DFT results

CoHfF6 [Fm-3m], Fe atom occupying a Co lattice site (Fe_{Co}), 1 of 4 replaced by PBEsol+DMFT => largest lasting moment of a d shell in the paramagnet 3.899 μB, largest instantaneous moment of a d shell 3.912 μB
(10-10) Sn2NiF6 surface [P-3], d_slab = 5.1 Å by PBEsol+DMFT => largest lasting moment of a d shell in the paramagnet 1.940 μB, largest instantaneous moment of a d shell 1.955 μB
BaV2CoO8 [P-3] by PBEsol+DMFT => largest lasting moment of a d shell in the paramagnet 1.025 μB, largest instantaneous moment of a d shell 1.570 μB
VPt3 [Pm-3m], Hf atom occupying a vanadium lattice site (Hf_{V}), 1 of 8 replaced by PBEsol+DMFT => largest lasting moment of a d shell in the paramagnet 1.442 μB, largest instantaneous moment of a d shell 2.249 μB
Zn2AlTe4 [P-42m], Mn substituting for Zn, 1 in 8 by PBEsol+DMFT => largest lasting moment of a d shell in the paramagnet 4.047 μB, largest instantaneous moment of a d shell 4.135 μB
MoSn2O6 [P42/mnm], (001) surface, 14.6 Å film by PBEsol+DMFT => largest lasting moment of a d shell in the paramagnet 1.801 μB, largest instantaneous moment of a d shell 2.159 μB
RhAl8 [I4/mmm] by PBEsol+DMFT => largest lasting moment of a d shell in the paramagnet 0.050 μB, largest instantaneous moment of a d shell 1.141 μB, mass enhancement of the quasiparticles 1.015
CoIn4 [Pm-3m] by PBEsol+DMFT => largest lasting moment of a d shell in the paramagnet 0.155 μB, largest instantaneous moment of a d shell 1.348 μB, mass enhancement of the quasiparticles 1.204
Rh5Co8Ni3 [P3m1], Fe substituting for Co (site 4 of 8), 12.5% Fe by PBEsol+DMFT => largest lasting moment of a d shell in the paramagnet 2.135 μB, largest instantaneous moment of a d shell 2.568 μB
karrooite (MgTi2O5) [Cmcm], Fe substituting for Mg, 1 in 6 by PBEsol+DMFT => largest lasting moment of a d shell in the paramagnet 3.813 μB, largest instantaneous moment of a d shell 3.845 μB
MoMnGaC [P-3m1] by PBEsol+DMFT => largest lasting moment of a d shell in the paramagnet 1.603 μB, largest instantaneous moment of a d shell 2.409 μB
Ni3C [R-3c] by PBEsol+DMFT => largest lasting moment of a d shell in the paramagnet 0.063 μB, largest instantaneous moment of a d shell 1.050 μB, mass enhancement of the quasiparticles 1.345
Ta14WMo [P4/mmm], neutral missing Ta atom (v_{Ta}) (site 1 of 5), supercell size: 32 atoms by PBEsol+DMFT => largest lasting moment of a d shell in the paramagnet 0.083 μB, largest instantaneous moment of a d shell 1.756 μB
Ti6NO [R-3], C substituting for O, 1 in 4 by PBEsol+DMFT => largest lasting moment of a d shell in the paramagnet 0.123 μB, largest instantaneous moment of a d shell 1.615 μB
FePt3 [P63/mmc], neutral missing Fe atom (v_{Fe}), supercell size: 24 atoms by PBEsol+DMFT => largest lasting moment of a d shell in the paramagnet 2.920 μB, largest instantaneous moment of a d shell 3.061 μB
CrRh6Ga [P4/mmm] by PBEsol+DMFT => largest lasting moment of a d shell in the paramagnet 1.130 μB, largest instantaneous moment of a d shell 2.400 μB
Ni3Fe4Cu [Cmmm] by PBEsol+DMFT => largest lasting moment of a d shell in the paramagnet 2.095 μB, largest instantaneous moment of a d shell 2.506 μB
Cs2AuMnBr6 [I4/mmm], neutral Cs interstitial, 30-atom cell by PBEsol+DMFT => largest lasting moment of a d shell in the paramagnet 4.617 μB, largest instantaneous moment of a d shell 4.663 μB
Hf3TiN4 [P4/mmm], neutral missing N atom (v_{N}) (next to 2 Hf and 4 Ti), supercell size: 32 atoms by PBEsol+DMFT => largest lasting moment of a d shell in the paramagnet 0.141 μB, largest instantaneous moment of a d shell 1.489 μB
PdRh3Ni4As2P2 [I4mm] by PBEsol+DMFT => largest lasting moment of a d shell in the paramagnet 0.047 μB, largest instantaneous moment of a d shell 1.211 μB, mass enhancement of the quasiparticles 1.161
TaNb2WC3 [R3m], neutral W-on-Ta antisite (W_{Ta}), supercell size: 28 atoms by PBEsol+DMFT => largest lasting moment of a d shell in the paramagnet 0.088 μB, largest instantaneous moment of a d shell 1.679 μB
HfTiF6 [Fm-3m] by PBEsol+DMFT => largest lasting moment of a d shell in the paramagnet 1.970 μB, largest instantaneous moment of a d shell 1.999 μB
La2NiGa6 [Fm-3m], (111) surface, 10.2 Å film by PBEsol+DMFT => largest lasting moment of a d shell in the paramagnet 0.043 μB, largest instantaneous moment of a d shell 0.994 μB, mass enhancement of the quasiparticles 1.053
Mg14CrGa [P-6m2], neutral missing Mg atom (v_{Mg}) (next to 12 Mg), supercell size: 32 atoms by PBEsol+DMFT => largest lasting moment of a d shell in the paramagnet 4.165 μB, largest instantaneous moment of a d shell 4.252 μB
Mn2ZrGe2 [I4/mmm], (100) surface, 3.8 Å film by PBEsol+DMFT => largest lasting moment of a d shell in the paramagnet 3.670 μB, largest instantaneous moment of a d shell 3.789 μB
Fe6CoPd5 [Immm] by PBEsol+DMFT => largest lasting moment of a d shell in the paramagnet 2.629 μB, largest instantaneous moment of a d shell 2.821 μB
(100) Co4Ni surface [C2/m], d_slab = 10.6 Å by PBEsol+DMFT => largest lasting moment of a d shell in the paramagnet 1.384 μB, largest instantaneous moment of a d shell 1.801 μB, mass enhancement of the quasiparticles 2.685
TiCo2Al2 [I4/mmm] by PBEsol+DMFT => largest lasting moment of a d shell in the paramagnet 0.564 μB, largest instantaneous moment of a d shell 1.659 μB
BaCoGa2 [P21/m] by PBEsol+DMFT => largest lasting moment of a d shell in the paramagnet 0.256 μB, largest instantaneous moment of a d shell 1.403 μB, mass enhancement of the quasiparticles 1.315
FeCoAl2 [Fm-3m], (110) surface, 4.0 Å film by PBEsol+DMFT => largest lasting moment of a d shell in the paramagnet 1.765 μB, largest instantaneous moment of a d shell 2.230 μB
Co3Pt5 [P4/mmm] by PBEsol+DMFT => largest lasting moment of a d shell in the paramagnet 1.455 μB, largest instantaneous moment of a d shell 1.865 μB
CoNi5 [P4/mmm] by PBEsol+DMFT => largest lasting moment of a d shell in the paramagnet 1.175 μB, largest instantaneous moment of a d shell 1.732 μB, mass enhancement of the quasiparticles 2.412